First-principles data

| Formula | Space group | Method | Result |
|---|---|---|---|
| monoclinic Sr-Mg-Zn compound Sr4Mg3Zn2 | No. 12 | DFT (r2SCAN) | electrons per atom (filled shells, Zn 3d) 10; band centre from the Fermi level (filled shells, Zn 3d) -7.24 eV |
| triclinic C13H4F5N | No. 2 | r²SCAN+rVV10 | electrons per atom (filled shells, C 2p) 2.5; band centre from the valence band top (filled shells, C 2p) -5.67 eV; electrons per atom (filled shells, H 1s) 0.7; band centre from the valence band top (filled shells, H 1s) -6.28 eV; electrons per atom (filled shells, N 2p) 3.6; band centre from the valence band top (filled shells, N 2p) -3.81 eV |
| tetragonal CaRhGeSi2 | No. 107 | DFT (r2SCAN) | electrons per atom (filled shells, Si 3p) 2.8; band centre from the Fermi level (filled shells, Si 3p) -3.84 eV |
| monoclinic gadolinium tungstate | - | DFT (r2SCAN) | electrons per atom (filled shells, Gd 5d) 1.1; band centre from the valence band top (filled shells, Gd 5d) -2.93 eV; electrons per atom (filled shells, Gd 4f) 7.0; band centre from the valence band top (filled shells, Gd 4f) -2.11 eV; electrons per atom (filled shells, W 5d) 3.1; band centre from the valence band top (filled shells, W 5d) -3.77 eV |
| orthorhombic K2BiF5 (potassium pentafluorobismuthate(III)) | No. 62 | DFT (r2SCAN) | electrons per atom (filled shells, K 3p) 6.0; band centre from the valence band top (filled shells, K 3p) -10.76 eV; electrons per atom (filled shells, Bi 6s) 1.8; band centre from the valence band top (filled shells, Bi 6s) -7.12 eV; electrons per atom (filled shells, Bi 6p) 1.0; band centre from the valence band top (filled shells, Bi 6p) -3.73 eV |
| tetragonal AuSi2As4 | No. 121 | DFT (r2SCAN) | electrons per atom (filled shells, Au 5d) 9.7; band centre from the Fermi level (filled shells, Au 5d) -4.26 eV; electrons per atom (filled shells, Si 3p) 2.5; electrons per atom (filled shells, As 4s) 1.7; band centre from the Fermi level (filled shells, As 4s) -11.07 eV; electrons per atom (filled shells, As 4p) 3.4 |
| Ce3(BO3)2Cl3 | P63/m | r²SCAN+U | electrons per atom (filled shells, Ce 5d) 1.1; band centre from the valence band top (filled shells, Ce 5d) -4.65 eV; electrons per atom (filled shells, Ce 4f) 1.2; band centre from the valence band top (filled shells, Ce 4f) -0.26 eV; electrons per atom (filled shells, B 2p) 1.0; band centre from the valence band top (filled shells, B 2p) -6.23 eV |
| hexagonal V4GaSiN2 | No. 187 | DFT (r2SCAN) | electrons per atom (filled shells, V 3d) 3.8; band centre from the Fermi level (filled shells, V 3d) -2.68 eV; electrons per atom (filled shells, Ga 4s) 1.1; band centre from the Fermi level (filled shells, Ga 4s) -6.82 eV; electrons per atom (filled shells, Ga 4p) 2.3; band centre from the Fermi level (filled shells, Ga 4p) -3.75 eV |
| WCrB2 | I41md | DFT (r2SCAN) | electrons per atom (filled shells, W 5d) 4.9; band centre from the Fermi level (filled shells, W 5d) -4.12 eV; electrons per atom (filled shells, Cr 3d) 5.1; band centre from the Fermi level (filled shells, Cr 3d) -2.78 eV; electrons per atom (filled shells, B 2p) 2.5; band centre from the Fermi level (filled shells, B 2p) -5.60 eV |
| LaNi2Rh | R-3m | DFT (r2SCAN) | electrons per atom (filled shells, La 5d) 2.4; band centre from the Fermi level (filled shells, La 5d) -2.81 eV; electrons per atom (filled shells, La 4f) 0.3; band centre from the Fermi level (filled shells, La 4f) -1.87 eV; electrons per atom (filled shells, Ni 3d) 8.8; band centre from the Fermi level (filled shells, Ni 3d) -1.83 eV |
| BaMg2Ag2 | I4/mmm | DFT (r2SCAN) | electrons per atom (filled shells, Ba 5p) 6.0; band centre from the Fermi level (filled shells, Ba 5p) -14.14 eV; electrons per atom (filled shells, Ag 4d) 9.9; band centre from the Fermi level (filled shells, Ag 4d) -5.11 eV |
| LiTlSnSe2 | C2/m | r²SCAN+rVV10 | electrons per atom (filled shells, Se 4p) 4.7; band centre from the valence band top (filled shells, Se 4p) -2.53 eV |
| triclinic C14H10BrMnN2O3S | No. 2 | r²SCAN+rVV10 | electrons per atom (filled shells, Br 4p) 5.6; band centre from the valence band top (filled shells, Br 4p) -1.24 eV |
| orthorhombic Ti-V-Ga compound Ti8VGa2 | No. 71 | DFT (r2SCAN) | electrons per atom (filled shells, Ga 4p) 2.8; band centre from the Fermi level (filled shells, Ga 4p) -2.41 eV |
| monoclinic Ba2BiV3O11 (barium bismuth vanadium oxide) | No. 14 | DFT (r2SCAN) | electrons per atom (filled shells, V 3d) 3.0; band centre from the valence band top (filled shells, V 3d) -2.98 eV; electrons per atom (filled shells, O 2p) 4.9; band centre from the valence band top (filled shells, O 2p) -1.99 eV |
| rhombohedral Ba2Pd6SiAs | No. 166 | DFT (r2SCAN) | electrons per atom (filled shells, Ba 5p) 6.0; band centre from the Fermi level (filled shells, Ba 5p) -13.78 eV; electrons per atom (filled shells, Pd 4d) 9.4; band centre from the Fermi level (filled shells, Pd 4d) -3.05 eV; electrons per atom (filled shells, Si 3p) 3.0; band centre from the Fermi level (filled shells, Si 3p) -3.58 eV |
| rhombohedral RhPt2Ge3 (rhodium platinum germanide) | No. 167 | DFT (r2SCAN) | electrons per atom (filled shells, Ge 4p) 2.6; band centre from the Fermi level (filled shells, Ge 4p) -4.18 eV |
| Ca6GaN5 | P63/mcm | DFT (r2SCAN) | electrons per atom (filled shells, Ga 4s) 0.9; band centre from the valence band top (filled shells, Ga 4s) -7.74 eV; electrons per atom (filled shells, Ga 4p) 1.3; band centre from the valence band top (filled shells, Ga 4p) -2.75 eV; electrons per atom (filled shells, N 2p) 4.7; band centre from the valence band top (filled shells, N 2p) -0.98 eV |
| C2H8I6N4S2 | C2/c | r²SCAN+rVV10 | electrons per atom (filled shells, S 3p) 4.0; band centre from the valence band top (filled shells, S 3p) -2.79 eV; electrons per atom (filled shells, I 5p) 5.1; band centre from the valence band top (filled shells, I 5p) -1.68 eV |
| hexagonal GeS (germanium(II) sulfide) | No. 186 | r²SCAN+rVV10 | electrons per atom (filled shells, Ge 4s) 1.8; band centre from the valence band top (filled shells, Ge 4s) -7.27 eV; electrons per atom (filled shells, Ge 4p) 2.0; electrons per atom (filled shells, S 3p) 4.4; band centre from the valence band top (filled shells, S 3p) -4.13 eV |
| CsAlBr4 | Pnma | r²SCAN+rVV10 | electrons per atom (filled shells, Cs 5p) 6.0; band centre from the valence band top (filled shells, Cs 5p) -6.39 eV; electrons per atom (filled shells, Al 3p) 1.6; electrons per atom (filled shells, Br 4p) 5.5; band centre from the valence band top (filled shells, Br 4p) -1.19 eV |
| monoclinic LiPaU2S4 (lithium protactinium uranium sulfide) | No. 10 | DFT (r2SCAN) | electrons per atom (filled shells, S 3p) 4.4; band centre from the Fermi level (filled shells, S 3p) -4.77 eV |
| tetragonal Ca2PoF2 | No. 139 | DFT (r2SCAN) | electrons per atom (filled shells, Po 6p) 5.3; band centre from the valence band top (filled shells, Po 6p) -2.12 eV; electrons per atom (filled shells, F 2p) 5.8; band centre from the valence band top (filled shells, F 2p) -6.99 eV |
| hexagonal Sc-Cu-Zn compound ScCu2Zn | No. 194 | DFT (r2SCAN) | electrons per atom (filled shells, Sc 3d) 2.0; band centre from the Fermi level (filled shells, Sc 3d) -2.06 eV; electrons per atom (filled shells, Cu 3d) 9.7; band centre from the Fermi level (filled shells, Cu 3d) -3.35 eV; electrons per atom (filled shells, Zn 3d) 10; band centre from the Fermi level (filled shells, Zn 3d) -7.32 eV |